Computed values

InPdCa₂ in P4/mmm, neutral V_Ca, 32-atom simulation cell by HSEsol => near-Fermi-level density of states (DOS, window half-width ≈ 0.4 eV) 0.388 states/eV per atom
LuNa₃Cl₆ in R-3 by PBEsol => volume per atom 25.6 Å³/atom